According to r2SCAN with HSE06 band edges, the point defect Nb_Ti in hafnium titanium oxide (HfTiO4) [I4_1/a, #88] (growth conditions most conducive to defect formation) (remark: further charges may be stable) has a defect formation energy at the valence band maximum (q = +1) of -3.37 eV, a defect formation energy at the valence band maximum (q = 0) of 0.77 eV and a defect formation energy at the valence band maximum (q = -1) of 6.60 eV.
According to DFT (r2SCAN), the La-Ir-Zn compound LaIr2Zn5 [Immm, #71] has an Ir-site V_zz of 5.51 ×10²¹ V/m² and an asymmetry parameter η of the Ir EFG tensor of 0.58.
At the DFT (r2SCAN) level, the Nb-Au-Ga compound Nb2AuGa3 [P6_3/mmc, #194] shows an Au-site V_zz of 6.37 ×10²¹ V/m² and an asymmetry parameter η of the Au EFG tensor of 0.00.
According to r2SCAN with HSE06 band edges, the point defect Nb_W in bismuth copper tungsten oxide (BiCuW2O8) [P-1, #2] (growth conditions most conducive to defect formation) (remark: further charges may be stable) has a defect formation energy at the valence band maximum (q = 0) of 0.22 eV and a defect formation energy at the valence band maximum (q = -1) of 0.81 eV.
According to DFT (r2SCAN), the La-Co-Au compound La12Co6Au [Im-3, #204] has a mean spins by Hirshfeld partitioning (Co) of 0.80 μB.
At the r2SCAN+rVV10 level, lanthanum ruthenium telluride (La5RuTe4) [I4/m, #87] shows an energy of the lowest plasmon mode of 11.07 eV and an energy width ΔE of the hyperbolic window of 0.00 eV.
At the DFT (r2SCAN) level, the 193Ir Mössbauer parameters of Co-Ni-Ir compound Co14NiIr [P4/mmm, #123] shows a quadrupole splitting ΔE_Q of Ir of 0.14 mm/s.
According to r2SCAN with spin–orbit coupling, La3CuSnSe7 [P63] has an undoped thermopower S at 900 K with relaxation time inversely proportional to the DOS of -295 μV K⁻¹.
At the DFT (r2SCAN) level, BaIn on amorphous SiO2 (remark: a learned potential made the glass; the effective work function missed its lab check) shows a work of separation with slabs frozen at the interface geometry of 1.873 J m⁻².
According to DFT (r2SCAN), amorphous Ta2O5–Bi2O3–Al2O3–WO3 (45.5 mol% Ta2O5, 23.6 mol% Bi2O3, 12.7 mol% Al2O3, 18.2 mol% WO3) (remark: a learned potential made the glass) has a static dielectric constant of 18.311.
At the r2SCAN with spin–orbit coupling level, manganese chromium sulfide (MnCrS4) [P2/m, #10] shows a Mn orbital magnetic moment (spin quantization axis along b) of 0.003 Bohr magnetons, an orbital moment μ_L of Mn with magnetisation parallel to [301] of 0.002 Bohr magnetons and an orbital moment μ_L of Cr with magnetisation parallel to [301] of -0.018 Bohr magnetons.
According to r2SCAN+rVV10, tetradymite-type Sb2Te2Se has a Sb-site V_zz of -0.51 ×10²¹ V/m², an asymmetry parameter η of the Sb EFG tensor of 0.00, a magnitude of C_Q(Sb) of 6.72 MHz and a position of the highest-frequency peak in the antimony NQR spectrum of 2.02 MHz.
According to r2SCAN with spin–orbit coupling, AgMn(SeO4)2 [C2/m, #12] has a magnetocrystalline anisotropy coefficient of 0.064 MJ/m³ and a MCA energy of 0.064 meV per magnetic atom.
At the r2SCAN with HSE06 band edges level, N on O's site in HfGeO4 [I41/a] (in the growth that favours it most) (remark: further charges may be stable) shows a defect formation energy at the valence band maximum (q = +2) of 0.13 eV.
According to r2SCAN with spin–orbit coupling, rubidium manganese zirconium selenide (RbMnZrSe3) [Cmcm, #63] has a magnetocrystalline anisotropy coefficient of 0.0012 MJ/m³ and a MCA energy of 0.0012 meV per magnetic atom.
According to r2SCAN with spin–orbit coupling, the Fe-Rh-Pt compound FeRh5Pt2 [I4/mmm, #139] has a Fe orbital moment for magnetization along the c axis of 0.051 Bohr magnetons, a Fe orbital moment for magnetization along the a axis of 0.048 Bohr magnetons and a Pt orbital moment for magnetization along the a axis of 0.007 Bohr magnetons.